DFT results

triclinic C4H8N10S8 (P-1); RS-DDH; theoretical smallest direct gap 2.393 eV
monoclinic AsOF (P21); AK13; theoretical smallest direct gap 5.342 eV
orthorhombic ordered Sn0.1Ge0.1Si0.8 (Imm2), [001] axis strained uniaxially by +2%; GFN1-xTB (tight binding); theoretical smallest direct gap 0.277 eV
LiCuAl2Se2S2 (C2); HSE06; theoretical smallest direct gap 3.358 eV; hole mass (harmonic mean over directions) 1.102 m_e
orthorhombic Tl2PdF3I (Amm2); mBJ; theoretical smallest direct gap 1.820 eV
monoclinic Pb6Cd4Se4TeS5 (Pm); HSE06; theoretical smallest direct gap 1.040 eV
C4F6 (R-3m); HSE06+D3(BJ); theoretical smallest direct gap 7.814 eV
triclinic C6H10BrNPbS2 (P-1); rVV10; theoretical smallest direct gap 2.849 eV
Ag3P11 (Cm); r2SCANh; theoretical smallest direct gap 1.914 eV; median energy of the optical transitions 4.822 eV
fcc Xe; LDA; theoretical smallest direct gap 5.775 eV [measured: band gap 9.33 eV (solid)]
monoclinic Ti2SnPtS8 (P2/m), (001) plane strained biaxially by -0.5%; HSE06+D3(BJ); theoretical smallest direct gap 1.321 eV
antifluorite Mg2C, (001) plane strained biaxially by -1.5%; DD-r2SCANH; theoretical smallest direct gap 2.788 eV